Ir3Ni2Y (space group P6/mmm)
functional: a learned potential, on a structure that the potential relaxed and DFT didn't
volume of the MLFF-optimized structure without DFT optimization: 15.50 Å³/atom
energy of formation ΔEf from a machine-learned interatomic potential at the geometry optimized with that potential rather than DFT: -0.425 eV/atom
machine-learned force field energy above the hull of competing phases (MLFF-optimised geometry, not optimised by DFT): 18 meV atom⁻¹

AsCuO6W (space group Pnma)
functional: r2SCAN
theoretical energy gap: 1.64 eV

InS2Y (space group R-3m)
functional: r2SCAN+rVV10
highest hole effective mass in any crystal direction: 0.56 mₑ
energy separation between the highest and second-highest valence bands at the VBM k-point: 1.67 eV
minimum CB to CB+1 separation ΔE_min around the CBM: 0.08 eV
closest approach in energy of the top valence band to the next lower band around the VBM: 1.58 eV

AuCrSSe (space group R3m)
functional: r2SCAN
electron density-of-states effective mass: 2.20 mₑ
smallest principal value of the conduction-band effective mass tensor: 0.59 mₑ
largest principal value of the conduction-band effective mass tensor: 0.73 mₑ
energy of the next band above the CBM at the same k-point, relative to the CBM: 0.84 eV
hole density-of-states effective mass: 0.95 mₑ
hole effective mass in the lightest direction: 0.50 mₑ

O3SnSr (space group R-3)
functional: HSE06
heat of formation: -2.23 eV/atom

O4Pd3Tl (space group Fm-3m)
functional: HSE06
theoretical smallest direct band-gap energy Eg,dir: 2.73 eV

HgIn (space group R-3m)
functional: r2SCAN
volumetric mass density: 10.12 g/cm^3
energy above the lowest-energy combination of other phases: 0 meV atom⁻¹
cohesive energy Ec: 1.45 eV/atom
D(EF): 0.43 per eV per atom

LiSrN (space group P42/mmc)
functional: r2SCAN
⁷Li NQR frequency: 0.370 MHz
CQ(⁷Li): 0.740 MHz

AuNa2Sb (space group Cmcm)
functional: r2SCAN+rVV10
electron density-of-states effective mass: 0.40 mₑ
smallest principal value of the conduction-band effective mass tensor: 0.10 mₑ
largest principal value of the conduction-band effective mass tensor: 0.85 mₑ
energy of the next band above the CBM at the same k-point, relative to the CBM: 0.25 eV
hole density-of-states effective mass: 0.85 mₑ
hole effective mass in the lightest direction: 0.15 mₑ

Tl8B2Se6BrCl (space group Amm2)
functional: r2SCAN
r2SCAN-calculated ε_inf: 6.24

scheelite-type IO4Rb
functional: the Bethe-Salpeter equation for an X-ray absorption spectrum (on r2SCAN's bands)
BSE absorption cross-section at the first O K-edge peak: 3.182 Mb

NbOCl2 (space group Fddd)
functional: r2SCAN+rVV10
V/N: 21.9 Å³/atom

AgNO3 (space group R3c)
functional: r2SCAN+rVV10
volumetric mass density: 4.70 g/cm^3
energy above the lowest-energy combination of other phases: -63 meV atom⁻¹
cohesive energy Ec: 3.64 eV/atom
expt.: AgNO3 (orthorhombic, Pbca): density = 4.35 g/cm³

K2ZrS3 (space group C2/c)
functional: r2SCAN+rVV10
heat of formation: -1.72 eV/atom

FMgRbS (space group Cmcm)
functional: HSE06
theoretical smallest direct band-gap energy Eg,dir: 3.81 eV

AgCa2SbTe4 (space group Cmmm)
functional: rev-vdW-DF2
net spin moment: 0.00 Bohr magnetons per atom

Li2Sr2MoN4 (space group P-1)
functional: PBEsol
heat of formation: -0.81 eV/atom

OZn
functional: r2SCAN, of the electrons alone, at long wavelengths
refractive index: 2.091
optical anisotropy Δn: 0.015
expt.: refractive index = 2.029 (wurtzite, 300 K, one of two principal indices), size of the birefringence = 0.016 (hexagonal, at 589 nm)

Ga5HfO14Sm3 (space group P1)
functional: r2SCAN
shear modulus: 37 GPa
E: 98 GPa

PbFCl-type BaClF
functional: HSE06
theoretical smallest direct band-gap energy Eg,dir: 6.81 eV

Bi2ClCsF6 (space group Pnnm)
functional: r2SCAN, of the electrons alone, at long wavelengths
optical anisotropy Δn: 0.163
refractive index: 1.753

Br6Cs2Mo (space group I4/mmm)
functional: LDA
absorption length at 30.4 nm (TDDFT): 51.4 nm
absorption length at 58.4 nm (TDDFT): 12.9 nm
TD-DFT reflectivity R at λ = 30.4 nm: 0.34 %
TD-DFT reflectivity R at λ = 58.4 nm: 8.6 %
attenuation length at λ = 30.4 nm normalized to its value at λ = 58.4 nm: 4.0

PtSe2 (space group P21/c)
functional: r2SCAN+D4
heat of formation: -0.34 eV/atom

rock-salt LuTe (space group Fm-3m)
functional: r2SCAN
volumetric mass density: 9.16 g/cm^3
energy above the lowest-energy combination of other phases: 69 meV atom⁻¹
D(EF): 0.53 per eV per atom

CuKS2TeTh (space group Cmcm)
functional: r2SCAN
r2SCAN-calculated ε_inf: 5.31

LiNa2Pd3 (space group R-3m)
functional: r2SCAN
heat of formation: -0.25 eV/atom

H4K4PdTe (space group C2/m)
functional: r2SCAN with spin-orbit coupling
conduction-band-edge spin splitting calculated with r²SCAN: 0.000 meV
VB-edge spin splitting Δv from r2SCAN: 0.000 meV
coefficient of the k-linear term in the conduction-band-edge spin splitting calculated with r2SCAN: 0.00 eV Å
r2SCAN k-linear spin-splitting coefficient at the VBM: 0.00 eV Å
valley splitting at the valence band maximum (r2SCAN): 0.000 meV

Sr3SnS4 (space group R3m)
functional: r2SCAN with spin-orbit coupling
VB-edge spin splitting Δv from r2SCAN: 27 meV
Rashba parameter at the VBM (r2SCAN): 0.69 eV Å
r²SCAN VB-edge uniaxial spin fraction: 50 %
overall uniaxial spin fraction at the valence band maximum in r²SCAN: 50 %
conduction-band-edge spin splitting calculated with r²SCAN: 113 meV

Cl4Mg2Te2W (space group P3m1), gap: HSE06, wavelength: 589, thickness: 500
functional: r2SCAN with spin-orbit coupling, by independent particles and with the shift to HSE06's gap
variation of the optical absorption onset with polarisation (SOC included): 1.35 eV
maximum theoretical photovoltaic efficiency of a 500 nm thick absorber layer including spin-orbit coupling: 30.3 %
IPA optical dielectric constant including spin-orbit interaction: 7.00

Sn3Sb2Te3 (space group Pm-3m)
functional: r2SCAN
heat of formation: -0.10 eV/atom

Au2O4S (space group C222)
functional: r2SCAN
net spin moment: 0.00 Bohr magnetons per atom

KPdPb (space group P21/m)
functional: phonons alone in PBEsol, at 300 K
electronic mean free path ℓ at T = 300 K: 6.5 nm